PBEsol on HSE06 geometries gives Ag on C's site in C (Fd-3m) (charge +1, spin 1, about C3v symmetry, nucleus: Ag with 12 C at 1.89 to 2.59 Å, part of the defect, 1.89 Å from the atom with the most spin) (remark: transition-metal guests' couplings missed their lab check; the orbital term is left out, and may be large) a ¹⁰⁷Ag dipolar hyperfine coupling T (A_∥ = a_iso + 2T) of 19.6 MHz.